NiLi7 (space group Fm-3m); PBEsol (remark: without LO-TO splitting); maximum zone-center phonon frequency (no LO-TO splitting) 456 cm⁻¹
FeB-type TiSi (space group Pnma), +1% biaxial strain in (001), no Poisson relaxation; MGGAC; density of states within about 0.2 eV of the Fermi energy 0.267 states/eV per atom
ZnO (space group P42/mnm); DD-r²SCANH; calculated lowest direct bandgap 3.402 eV [observed: ZnO (P63mc): band gap 3.2 eV (bulk)]
Au2CdSiSe2Te2 (space group C2); TASK; calculated bandgap 1.42 eV
Zn2In (space group Pmmn); LDA; average volume per atom 18.0 Å³ per atom
YSH (space group P6_3/mmc), -1% equibiaxial strain in (11-20); PBEsol (remark: without LO-TO splitting); maximum zone-center phonon frequency (no LO-TO splitting) 1250 cm⁻¹
KAlTe2 (space group I4/mcm); r²SCAN (remark: without LO-TO splitting); maximum zone-center phonon frequency (no LO-TO splitting) 344 cm⁻¹
cubic Laves phase TiCr2; r²SCAN (remark: without LO-TO splitting); maximum zone-center phonon frequency (no LO-TO splitting) 411 cm⁻¹
Ag2CdSnSTe3 (space group Cm), uniaxially strained by -2% along [010]; PBEsol (remark: without LO-TO splitting); maximum zone-center phonon frequency (no LO-TO splitting) 288 cm⁻¹
Sc4PAsBi2 (space group P2/m), P = 1 GPa; MACE-MPA-0 (machine-learned potential) (remark: without LO-TO splitting); maximum zone-center phonon frequency (no LO-TO splitting) 312 cm⁻¹
Ba3CoO6 (space group C2/m); PBEsol; density of states within about 0.2 eV of the Fermi energy 0.614 states/eV per atom; spin polarization near EF -98.13 %
Mg2Zn2STe3 (space group Pmm2), using the Mg2Cd2STe3 cell parameters; PBEsol (remark: without LO-TO splitting); maximum zone-center phonon frequency (no LO-TO splitting) 293 cm⁻¹